Computed values

When Cu2AlInSe4 (space group I-4, #82) is calculated with PET-OMAD-S (machine-learned potential), the volume per atom is 23 Å³/atom.

We ran r²SCAN+D3(BJ) on CaN2Cl2 (space group C2/m, #12) and found that its volume per atom is 26 Å³/atom.

We ran r²SCAN on ZnAlB4 (space group Immm, #71) and found that its volume per atom is 9 Å³/atom.

When Ge2Sc (space group Fmmm, #69) is calculated with r²SCAN, the volume per atom is 19 Å³/atom.